Calculated properties

r2SCAN run on Mg3MoN3 (space group Cmcm), C substituting for N (site 2 of 2), 1 in 12 finished: calculated gap between filled and empty levels = 0.000 eV
BLYP run on Pb3SnSeTe3 (space group R3m), Sb replacing Te (site 1 of 3), 1 in 12 finished: calculated gap between filled and empty levels = 0.000 eV
SCAN+rVV10 run on ordered HfSe0.5Te1.5 (space group P-3m1), neutral Li interstitial, 36-atom cell finished: calculated gap between filled and empty levels = 0.000 eV
r2SCAN run on ZrRuIrAl (space group F-43m), neutral antisite Zr on the Ru sublattice, 32-atom cell (remark: doubtful: the moment doesn't fit the electron count, so bands are partly filled on this k-mesh) finished: calculated gap between filled and empty levels = 0.000 eV
r2SCAN run on LaAuO3 (space group P2_1/m), neutral Cu interstitial, 30-atom cell finished: calculated gap between filled and empty levels = 0.572 eV
LDA run on HfSn3S3Se5 (space group P3m1), Sb replacing S (site 3 of 3), 1 in 9 finished: calculated gap between filled and empty levels = 0.000 eV
BLYP run on InGaZnO4 (IGZO) (space group R3m), Au replacing In, 1 in 4 finished: calculated gap between filled and empty levels = 0.205 eV
r2SCANh run on TiS2 (titanium disulfide) (space group I4_1/amd), Re replacing Ti, 1 in 8 finished: calculated gap between filled and empty levels = 0.000 eV
r2SCAN run on Pb4SnSe2Te3 (space group C2/m), As substituting for Te (site 2 of 2), 1 in 9 finished: calculated gap between filled and empty levels = 0.000 eV
r2SCAN run on Sr3As2 (strontium arsenide) (space group C2/m), Ge replacing As, 1 in 14 finished: calculated gap between filled and empty levels = 0.186 eV
PBEsol run on Hf2Sn2S3Se5 (space group P3m1), neutral Hf interstitial, 36-atom cell finished: calculated gap between filled and empty levels = 0.000 eV
r2SCAN+D3(BJ) run on Ga8Te3Se5 (space group Pm), Cl substituting for Te (site 1 of 3), 1 in 6 finished: calculated gap between filled and empty levels = 0.000 eV